rev-vdW-DF2 gives the reaction Al(CH3)I* → Al(CH3)* + I* on Al/Sc-terminated Al3Sc(111) (remark: this method missed its lab check) an activation energy from the adsorbed reactant of 0.05 eV.

optB88-vdW//rev-vdW-DF2 predicts that the reaction Ni(tmeda)Cl* → NiCl* + tmeda* on Ni-terminated δ-Ni2Si(100) (axes b < a < c) (tmeda: tetramethylethylenediamine) (remark: the same calculation in rev-vdW-DF2 missed its lab check; the barrier may be far too high, as the path may not begin at the reactant's lowest pose) has an activation energy from the adsorbed reactant of 0.45 eV.

optB88-vdW//rev-vdW-DF2 predicts that the dissociation step *CHCHCCHCHC → *CHCCHCHC + *CH on the (0001) facet of Co (remark: the same calculation in rev-vdW-DF2 missed its lab check) has an activation energy from the adsorbed reactant of 0.92 eV.

rev-vdW-DF2 gives cleavage of hydrogen from surface-bound CH3CH, with CH2CH and H both staying adsorbed, on tetragonal MoSi2(112) terminated by silicon (remark: this method missed its lab check) an activation energy from the adsorbed reactant of 1.15 eV.

r²SCAN+rVV10//rev-vdW-DF2 predicts that the loss of Cl from Al(CH3CH(CH2)CH3)3Cl* to form Al(CH3CH(CH2)CH3)3* + Cl* on the IrAl(110) facet with a mixed aluminum–iridium top layer (remark: the same calculation in rev-vdW-DF2 missed its lab check; a bond is so stretched that an adsorbate may be little more than its pieces; the barrier may be far too high, as the path may not begin at the reactant's lowest pose; only an estimate, as no saddle converged) has an activation energy from the adsorbed reactant of 0.66 eV.

optB88-vdW//rev-vdW-DF2 gives the dissociation of adsorbed Ni(CH2CHCH2)2 into adsorbed Ni(CH2CHCH2)(CH2CHCH) and H on the Ni/Si-terminated NiSi(111) surface (remark: the same calculation in rev-vdW-DF2 missed its lab check) an activation energy from the adsorbed reactant of 1.21 eV and a saddle-point energy with respect to the gaseous reactant of -2.04 eV.

r²SCAN+rVV10//rev-vdW-DF2 predicts that cleavage of oxygen from surface-bound CH3O, with CH3 and O both staying adsorbed, on tetragonal WSi2(112) terminated by silicon (remark: the same calculation in rev-vdW-DF2 missed its lab check; the surface itself rearranges) has an activation energy from the adsorbed reactant of 1.97 eV.

optB88-vdW//rev-vdW-DF2 gives SiC* → C* + Si* on Mo(321) (remark: the same calculation in rev-vdW-DF2 missed its lab check) an activation energy from the adsorbed reactant of 0.59 eV.

r²SCAN+rVV10//rev-vdW-DF2 gives the decomposition of surface-bound CH3CH(CH3)OH to surface-bound CH3CH(CH2)OH and hydrogen adatom on Cu(111) (remark: the same calculation in rev-vdW-DF2 missed its lab check) an activation energy from the adsorbed reactant of 1.39 eV and a saddle-point energy with respect to the gaseous reactant of 0.67 eV.

rev-vdW-DF2 predicts that CHCHCHC* → CHCHC* + CH* on Si-terminated Mo3Si(110) (remark: this method missed its lab check) has an activation energy from the adsorbed reactant of 1.37 eV.

optB88-vdW//rev-vdW-DF2 gives the decomposition of surface-bound NH3 to surface-bound NH2 and hydrogen adatom on W(110) (remark: the same calculation in rev-vdW-DF2 missed its lab check) an activation energy from the adsorbed reactant of 0.92 eV and a saddle-point energy with respect to the gaseous reactant of -0.28 eV.

r²SCAN+rVV10//rev-vdW-DF2 gives the reaction Ir(CH3NC(CH3)NCH2)(CO)2* → Ir(CO)2* + CH3NC(CH3)NCH2* on Ir(111) (remark: the same calculation in rev-vdW-DF2 missed its lab check) an activation energy from the adsorbed reactant of 0.29 eV.